| Crystal | Space group | Case | Method | Formation energy [eV] |
|---|---|---|---|---|
| Ga3O3(AsO4) | R3m | neutral O vacancy, O-rich | r²SCAN | 2.31 |
| ferric titanate (Fe2TiO5) | C2/c | neutral Vac_O, O-rich | r²SCAN | 3.91 |
| La5Sn2O12 | C2/m | neutral O vacancy, O-rich | r²SCAN | -0.19 |
| La2Ir2Si | C2/c | neutral Ir vacancy, Ir-rich | r²SCAN | 2.13 |
| Ca3Rh4Sn4 | I-43m | neutral Vac_Sn, Sn-rich | r²SCAN | 2.60 |
| Ni5GeO4(BO3)2 | Pmc21 | neutral Vac_O, O-rich | r2SCAN+U | 4.35 |
| Cd5In2Te8 | I-4m2 | neutral Vac_Te, Te-rich | r2SCAN+rVV10 | 2.07 |
| Ba3Mg2Bi4 | C2/m | neutral Vac_Mg, Mg-rich | r2SCAN+rVV10 | 2.31 |
| Zr3SnO8 | P-43m | neutral O vacancy, O-rich | r²SCAN | 3.84 |
| Sr2Pt2Cu | Immm | neutral Sr vacancy, Sr-rich | r²SCAN | 2.32 |
| LaAu2Ga2 | P4/nmm | neutral Vac_Ga, Ga-rich | r²SCAN | 1.38 |
| CaPdIn5 | P4/mmm | neutral Vac_In, In-rich | r²SCAN | 0.77 |